DFT results

When the reaction Si3H8 → SiH(SiH3)2* + H* on bare Ge(100), with buckled dimers (p(2×2)) (1.28 nm² cell) is calculated with r2SCAN+rVV10 (remark: this method missed its lab check on barriers; a lower path may exist), the activation barrier (from the adsorbed state) is 0.49 eV and the transition-state energy (relative to the separated reactants) is -0.29 eV.
We ran rev-vdW-DF2//r2SCAN+rVV10 on the reaction [C6H5S]* + Ru(tmm)(CO)3 → [C6H5S]Ru(tmm)(CO)2* + CO (Ru(tmm)(CO)3 = tricarbonyl(trimethylenemethane)ruthenium) at a full inhibitor layer of benzenethiol (bound by PhSH → C6H5S* + ½ H2; 1.9 per nm²) on Ru (0001), bare (slab cell with a surface area of 1.57 nm²) (remark: not checked against measurements; from a constrained structure, not a true saddle) and found that its transition-state energy (relative to the separated reactants) is 0.63 eV and its activation barrier (from the adsorbed state) is 1.14 eV.
When the reaction [C3H4F3S]* + Ru(tmm)(CO)3 → [C3H4F3S]Ru(tmm)(CO)2* + CO (Ru(tmm)(CO)3 = tricarbonyl(trimethylenemethane)ruthenium) at a full inhibitor layer of CF3C2H4SH (bound by CF3C2H4SH → C3H4SF3* + ½ H2; 5.6 per nm²), less one molecule per cell, on TiN(100) (clean surface) (slab cell with a surface area of 1.78 nm²) is calculated with optB88-vdW//r2SCAN+rVV10 (remark: not checked against measurements; from a constrained structure, not a true saddle), the transition-state energy (relative to the separated reactants) is 3.93 eV.
We ran transition-state theory on HSE06-D3(BJ)//r2SCAN+rVV10 on methoxo(methyl)bis(methylcyclopentadienyl)hafnium adsorbed on amorphous Si2N2O with 1.7 NH2, 3.4 OH and 3.4 NH per nm² (1.18 nm² cell, gas at 10 Pa) (remark: not checked against measurements; one patch of a glass that a learned potential made; the slab has a lower form) and found that its log10 of the equilibrium fractional coverage by the intact molecule, ignoring reactions (250 °C) is -3.5.